MACE-MPA-0 (machine-learned potential) run on Ba4BiTeSBr (#119) (remark: without LO-TO splitting) finished: top zone-centre optical mode = 158 cm-1
MACE-MPA-0 (machine-learned potential) run on Sr2FeAgO6 (R-3) (remark: without LO-TO splitting) finished: top zone-centre optical mode = 424 cm-1
PET-OMAD-S (machine-learned potential) run on D019 Ni3Sn, +1.6% (0001) biaxial strain, out-of-plane dimension fixed (remark: without LO-TO splitting) finished: top zone-centre optical mode = 262 cm-1
GGA-PBEsol run on Au2Sn3In (P-6m2) (remark: without LO-TO splitting) finished: top zone-centre optical mode = 141 cm-1